First-principles data

Calculations on HfIrGe (space group P-62m) with DFT-r2SCAN yield a mass per unit volume of 14.99 g/cm³, an energy above the convex hull of competing phases of 9 meV per atom, a cohesion energy of 6.67 eV per atom and a D(E_F) of 0.52 per eV per atom.